Simulation summary

compound & system & functional & remark & surface stress f$_{xx}$ (x along the 6.76 Å cell edge, tensile > 0) [N/m] & surface stress ⊥ 6.76 Å cell edge (+ tensile, − compressive) [N/m] & absolute value of the shear surface stress τ$_{xy}$ with x parallel to the 6.76 Å lattice vector [N/m] \\
\hline
freestanding ZrO$_2$ membrane with ($\bar{1}$11) faces and 5 cation layers, derived from the monoclinic P21/c polymorph & bare & r²SCAN+rVV10 & not checked against measurements & 3.60 & 2.16 & 0.15 \\